Na2GaSb [Fm-3m, no. 225]
functional: r2SCAN meta-GGA
enthalpy of formation: -0.3 eV atom⁻¹

Ba2Bi2O5 [C2/m]
functional: r2SCAN meta-GGA
enthalpy of formation: -2.0 eV atom⁻¹